Computed values

Compound, Symmetry, Case, Theory, Remark, Result
ZrWAl₆, C2/m, under +1% of biaxial strain in the (001) plane ({101} on the underlying tetragonal axes), LDA, -, density of electronic states g(E) within roughly 0.4 eV on either side of the Fermi level 0.330 states/eV per atom
TaCrN₂, P6̄, -, PBE, -, density of electronic states g(E) within roughly 0.4 eV on either side of the Fermi level 0.428 states/eV per atom; spin polarization P close to the Fermi level 57.86 %; highest spin magnetic moment among all atomic sites 1.183 μB
Nb3CN2, P-6m2, "neutral Nb vacancy (next to 6 N), 24-atom cell", rev-vdW-DF2, -, density of electronic states g(E) within roughly 0.4 eV on either side of the Fermi level 0.374 states/eV per atom
TaNbP₂, Pmm2, -, r²SCAN, -, density of electronic states g(E) within roughly 0.4 eV on either side of the Fermi level 0.193 states/eV per atom
Ta₂NbC₂Si, I4mm, "Ti substitutional on Nb (Ti_Nb), 1 in 5", PBE, -, density of electronic states g(E) within roughly 0.4 eV on either side of the Fermi level 0.317 states/eV per atom
ZrCo6Si4Ge2, P3m1, -, RPBE, "doubtful: the average over energy may be far from the value at the Fermi level itself, and can even change the other way", density of electronic states g(E) within roughly 0.4 eV on either side of the Fermi level 0.618 states/eV per atom
Ti₄Cr₂CN, P3̄m1, "neutral vacancy on the N sublattice (V_N), 32-atom cell", PBE, -, density of electronic states g(E) within roughly 0.4 eV on either side of the Fermi level 0.823 states/eV per atom; spin polarization P close to the Fermi level 6.65 %; total spin moment ms of the cell 15.74 μB; highest spin magnetic moment among all atomic sites 2.227 μB
TaW₃S₈, P6̄m2, "Sb substitutional on S (Sb_S) (site 1 of 4), 4.17% Sb", GFN1-xTB (tight binding), -, density of electronic states g(E) within roughly 0.4 eV on either side of the Fermi level 0.336 states/eV per atom